Simulation summary

At the LDA level, neutral V_N in tetragonal N4 Zr3 (#141) (supercell size: 28 atoms, chemical potential limit: N-rich) (remark: doubtful: it includes the strain energy of another functional's geometry) shows a formation enthalpy of 3.75 eV.
According to PBE, neutral Cu_Ag in tetragonal Ag1 Cu1 In2 Se4 (#82) (supercell size: 32 atoms, reference: pure elements) has a formation enthalpy of -0.01 eV.
According to MACE-MPA-0+D3(BJ) (machine-learned potential), a neutral S vacancy in Zn2SSe (P-4m2) (32-atom cell, from the pure elements) has a formation enthalpy of 3.99 eV.
According to MACE-MPA-0+D3(BJ) (machine-learned potential), neutral V_Zn in rhombohedral ordered Mg₀.₅Zn₀.₅O (#166) (supercell size: 28 atoms, reference: pure elements) has a formation enthalpy of 3.97 eV.
At the PBEsol level, neutral Cuᵢ in trigonal ordered Mg₀.₂₅Zn₀.₇₅S (#156) (supercell size: 32 atoms, reference: pure elements) (remark: doubtful: it includes the strain energy of another functional's geometry) shows a formation enthalpy of 2.58 eV.
At the optB88-vdW level, a neutral Se vacancy (site 3 of 3) in W2SSe3 (Pmn21) (24-atom cell, from the pure elements) (remark: doubtful: it includes the strain energy of another functional's geometry) shows a formation enthalpy of 2.49 eV.
According to r2SCAN, a neutral Ag vacancy (next to 8 Ag and 4 Au) in AuAg9InSn (P4mm) (24-atom cell, from the pure elements) has a formation enthalpy of 0.77 eV.
At the r2SCAN level, neutral Se_S (site 1 of 3) in monoclinic ordered In₂S₂.₅Se₀.₅ (#5) (supercell size: 40 atoms, reference: pure elements) shows a formation enthalpy of 0.27 eV.
According to PBE, a neutral H interstitial in W3MoS8 (P-6m2) (48-atom cell, from the pure elements) (remark: doubtful: it includes the strain energy of another functional's geometry) has a formation enthalpy of 1.84 eV.
According to PBE, neutral V_Ge (site 3 of 4) in monoclinic Ge2 Si1 (#12) (supercell size: 36 atoms, chemical potential limit: Si-rich) has a formation enthalpy of 2.50 eV.
At the PBEsol level, neutral Hᵢ in B20 CoSi (#198) (supercell size: 32 atoms, chemical potential limit: Si-rich) shows a formation enthalpy of 0.71 eV.
At the LDA level, a neutral Si vacancy (next to 2 Ge and 2 Si) in GeSi3 (P2/m) (32-atom cell, Si-rich) (remark: doubtful: it includes the strain energy of another functional's geometry) shows a formation enthalpy of 3.34 eV.